Computed values

HSE06 on r2SCAN geometries gives an O atom (bonded to 4 Ga at 1.84 to 2.10 Å) in amorphous Ga₂O₃ (a-Ga₂O₃) (defect-free, quenched sample 6) (remark: such values missed their lab check; a learned potential made the glass) a ¹⁷O quadrupolar coupling constant C_Q of -3.04 MHz.
rev-vdW-DF2//r2SCAN+rVV10 predicts that the reaction Ga-O-H* + InMe3 → Ga-O-InMe2* + CH4 (next cycle's ligand exchange; following O-H* + GaMe3 → O-GaMe2* + CH4 and then O-GaMe2* + H2O → O-GaMe(OH)* + CH4 and then O-GaMe(OH)* + H2O → O-Ga(OH)2* + CH4; the grafted Ga is bonded to one O and one OH of the surface) on OH-terminated α-cristobalite SiO₂(101) with 4.9 OH nm⁻² as single silanols (1.63 nm² cell) (remark: r2SCAN+rVV10 missed its lab check on barriers; the reference surface relaxed to a lower form; the starting fragment isn't quite the equation's) has an activation energy from the adsorbed state of 0.36 eV, a relative energy of the TS (separated reactants = 0) of -0.50 eV and an Ea,rev (from adsorbed products) of 1.19 eV.
BEEF-vdW on rev-vdW-DF2 geometries predicts that an ordered monolayer of the alcohol C18H38O (R-OH → RO* + ½ H2, R = octadecyl) on bare Co(0001) (remark: not checked against measurements; a small difference, which magnifies errors) has an incremental reaction energy per added molecule (3.81 → 4.76 nm⁻², negative if exothermic) of -0.6 eV and an incremental reaction energy per added molecule (4.76 → 5.44 nm⁻², negative if exothermic) of -0.4 eV.
HSE06 gives a nitrogen vacancy neighboring manganese substituting for gallium in wurtzite GaN in No. 186 (charge +2, spin 3/2, about Cs symmetry, nucleus: Mn with 3 N at 1.90 to 1.91 Å, part of the defect and with the most spin) (remark: transition-metal guests' couplings missed their lab check; may be spin-contaminated; the orbital term is left out, and may be large) a principal value of A(⁵⁵Mn) with the smallest absolute value of -14.9 MHz, an intermediate-magnitude principal value of the ⁵⁵Mn hyperfine tensor of 24.4 MHz, an A(⁵⁵Mn) principal value of largest magnitude of -55.5 MHz and a core-polarization (CP) term of the ⁵⁵Mn isotropic HFCC of -307 MHz.
r2SCAN with HSE06 band edges predicts that Ce on B's site in Al7BN8 in Cm (an ordered alloy, with the pure elements as reservoirs) (remark: not converged with the cell's size; not checked against measurements) has a formation energy (EF = Eg/2) of -0.76 eV and a lowest-formation-energy charge state at midgap of 1 e.
r2SCAN+rVV10 predicts that the reaction Si-N + H2 → Si-H + H-N of one molecule with one Si-N bond in hydrogenated amorphous silicon carbon nitride (SiCN:H) with 21 at.% H (model composition Si₄₆N₃₂C₂₆H₂₈) (at one 1.84 Å bond picked for a low product, with the attacked Si bonded to 1 N and 3 C, and the leaving N to 3 Si at angles of 84° and 132° to the bond, with the molecule beside it, before it reacts) (remark: the glass is a bond-switching model) has a Bader charge on the attacked Si atom of 2.76 e, a q_Bader(leaving N) of -2.22 e, a net Bader charge on the reacting molecule's attacking H of 0.00 e and a Bader charge of the transferred hydrogen of -0.02 e.
r2SCAN predicts that magnesium substituting for silicon neighboring hafnium substituting for silicon in beta-Si₃N₄ (charge -2) (remark: such values missed their lab check) has a N 1s binding energy shift relative to defect-free bulk in the initial-state approximation (single atom 3.3 Å from the defect centre) of -1.42 eV, a ΔEB(Si 2p) relative to the perfect crystal (initial state, mean of 2 atoms 3.4 Å from the defect centre) of -1.06 eV, a Si 2p binding energy shift relative to defect-free bulk in the initial-state approximation (single atom 3.8 Å from the defect centre) of -0.90 eV and a ΔEB(Si 2p) relative to the perfect crystal (initial state, mean of 2 atoms 4.3 Å from the defect centre) of -1.30 eV.
HSE06 on r2SCAN geometries predicts that tellurium-doped GaAlAs₂ (P-4m2) with [Te_As] = 1.4×10²¹ cm⁻³ (6.25% of that sublattice) (ordered alloy, periodic array of neutral dopants, at the undoped r2SCAN lattice, no spin-orbit coupling) (remark: this method missed its lab check; the sampled k-points may miss some valleys) has a Fermi energy EF above the valence-band maximum (VBM) of 2.340 eV, a blue shift of the absorption edge of 0.487 eV, an optical m* for n-type carriers of 0.358 m₀ and an unscreened free-carrier plasma energy of 2.30 eV.
RPBE//rev-vdW-DF2 predicts that the elementary step SiH₃CH₃* → SiH₂CH₃* + H* on CoSi(100) (Co/Si termination, CH₃ precoverage 6.8 nm⁻²) (1.17 nm² cell) (remark: the layer rearranges into a higher form than its reference, and a lower one may exist; any barrier to entering the layer is left out) has an apparent activation energy relative to the gas-phase reactant of 0.89 eV.
HSE06 gives manganese substituting for titanium in antiferrodistortive SrTiO₃ (charge 0, spin 3/2, about C1 symmetry, nucleus: O with 1 Mn at 1.94 Å, 1 Ti at 1.94 Å and 3 Sr at 2.67 to 2.78 Å, 1.94 Å from the atom with the most spin) (remark: some of the distortion may be the host's own; its structure isn't quite that of the measured centre) a Fermi contact hyperfine coupling a_iso of ¹⁷O of 0.73 MHz, an anisotropic ¹⁷O hyperfine coupling constant b (A∥ = a + 2b) of 2.28 MHz, a quadrupolar coupling constant χ of oxygen-17 of -4.00 MHz, a quadrupolar asymmetry parameter ηQ of 0.01, an atomic spin population (Voronoi partitioning) of 0.008 electrons and a s-orbital spin population in the atom's PAW sphere of -0.001 electrons.
r2SCAN predicts that an O atom (bonded to 3 Ga; 3.86 Å from the defect) (the lower in coupling of 2 such) at an O vacancy (charge 0; the missing O was bonded to 3 Ga; nearest metals Ga at 1.5 Å, Ga at 1.7 Å, Ga at 2.9 Å, Ga at 3.0 Å and Zn at 3.5 Å) in a-Ga-Zn-O (cation ratio Ga:Zn = 5:1) (remark: such values missed their lab check; a learned potential made the glass) has a ¹⁷O quadrupolar coupling constant C_Q of 4.70 MHz and a ηQ of 0.74.
rev-vdW-DF2//r2SCAN+rVV10 predicts that the reaction O-H* + Mn(iPr-amd)2 → O-Mn(iPr-amd)* + HiPr-amd (first ligand exchange; iPr-amd = N,N'-diisopropylacetamidinato) on (0001)-oriented α-Al₂O₃ with a hydroxylated surface, 15.3 bridge-bonded OH per nm² (1.37 nm² cell) (remark: not checked against measurements; a bond of the adsorbed molecule has already changed) has a pre-reaction adsorption energy, negative when bound of -1.01 eV.
rev-vdW-DF2 gives an ordered monolayer of the carboxylic acid C12H24O2 (R-COOH → RCOO* + H*, R = undecyl, H* on a surface anion) on clean wurtzite ZnO(10-10) (2.98 molecules per nm², 1 per cell) (remark: this kind of calculation missed its lab check; such changes were mostly too negative) a work function shift relative to the uncoated surface, from the vacuum potential step in the absence of band bending of -0.70 eV.
r2SCAN+rVV10 gives the band of the antisymmetric deformation of GeH3 bonded to Si (2 modes per cell) at the reacting site after the step GeH4(g) → GeH3* + H* (at the two atoms of one dimer (bare Si and bare Sn)) on bare Si(001) slab with the (2×1) reconstruction (2.4 nm² cell) (remark: not checked against measurements; the product may have lower forms) an infrared intensity I⊥ (per cell, field perpendicular to the surface plane) of 2.4 km/mol.
PBEsol ΔSCF on HSE06 geometries predicts that a Si atom (bonded to 3 Si at 2.36 to 2.50 Å; 2.1 Å from the defect's centre; 8.2 Å into the Si from the other interface) at a Si vacancy (charge 0; 9.3 Å into the Si from the interface) in a stack of Si₃N₄/Si(001) interface (remark: atoms' shifts narrowly missed their lab check; one small model of the interface; the frozen core made Si's shifts 12% too large in test molecules) has a defect-induced shift in the Si 2p binding energy of the same atom of -0.07 eV, an initial-state term of ΔEB(Si 2p) relative to the same atom in the defect-free model of 0.42 eV and a Si 2p chemical shift due to final-state effects, relative to the same atom in the defect-free system of -0.49 eV.
binary-encounter-Bethe (BEB) theory on G0W0 levels//ωB97X-D3(BJ) predicts that gaseous BMe3(NH3) (name: amminetrimethylboron) (remark: this method missed its lab check) has a σ_max (total electron-impact ionization) of 16.0 Å².